Simulation summary

According to HSE06 hybrid DFT, a F atom occupying an O lattice site in quartz-type germanium dioxide (charge 0, spin 1/2, about C1 symmetry, nucleus: F with 1 Ge at 1.74 Å, part of the defect, 2.49 Å from the atom with the most spin) (remark: this charge is never the stable one; in a test radical the isotropic part was over 25% off the all-electron value) has a principal ¹⁹F hyperfine value (smallest in size) of 607 MHz, a principal ¹⁹F hyperfine value (middle in size) of 608 MHz, a principal ¹⁹F hyperfine value (largest in size) of 935 MHz and a core-polarization part of the isotropic ¹⁹F hyperfine coupling of -62.2 MHz.
According to HSE06 hybrid DFT, a missing Ge atom next to F in an interstitial position in zinc-blende Si0.5Ge0.5 (F-43m, #216) (an ordered alloy, charge -1, spin 1, about Cs symmetry, nucleus: F with 1 Si at 1.63 Å, part of the defect, 2.84 Å from the atom with the most spin) (remark: rough, as it's sensitive to the k-mesh; in a test radical the isotropic part was over 25% off the all-electron value) has a principal ¹⁹F hyperfine value (smallest in size) of 0.69 MHz, a principal ¹⁹F hyperfine value (middle in size) of 2.70 MHz, a principal ¹⁹F hyperfine value (largest in size) of -15.8 MHz and a core-polarization part of the isotropic ¹⁹F hyperfine coupling of -12.9 MHz.
According to HSE06 hybrid DFT, a F substitutional in C (carbon) (Fd-3m, #227) (charge -1, spin 1, about C3v symmetry, nucleus: F with 1 C at 1.33 Å, part of the defect, 2.02 Å from the atom with the most spin) (remark: in a test radical the isotropic part was over 25% off the all-electron value) has a principal ¹⁹F hyperfine value (smallest in size) of -31.3 MHz, a principal ¹⁹F hyperfine value (middle in size) of -31.3 MHz, a principal ¹⁹F hyperfine value (largest in size) of -179 MHz and a core-polarization part of the isotropic ¹⁹F hyperfine coupling of -93.1 MHz.
At the HSE06 hybrid DFT level, Mg on Zn's site next to interstitial F in InGaZnO4 (P2/m) (Ga and Zn ordered in rows, charge 0, spin 1/2, about C1 symmetry, nucleus: F with 1 Ga at 1.85 Å and 1 Mg at 1.88 Å, part of the defect, 2.26 Å from the atom with the most spin) (remark: a lower, rearranged state exists; in a test radical the isotropic part was over 25% off the all-electron value) shows a principal ¹⁹F hyperfine value (smallest in size) of 0.55 MHz, a principal ¹⁹F hyperfine value (middle in size) of 0.88 MHz, a principal ¹⁹F hyperfine value (largest in size) of 199 MHz and a core-polarization part of the isotropic ¹⁹F hyperfine coupling of -43.9 MHz.